DFT results

MgAg2SnSe4 (C2/m) | PET-OMAD-S (machine-learned potential) | bulk modulus: 68 GPa
RuCoCdAl (P4mm) | MACE-MPA-0 (machine-learned potential) | bulk modulus: 123 GPa
TiRu2In (P4/mmm) | PET-MAD-S 1.6 (machine-learned potential) | bulk modulus: 172 GPa
HfZr3AlN3 (P-6m2) | PET-OMAD-S (machine-learned potential) | bulk modulus: 175 GPa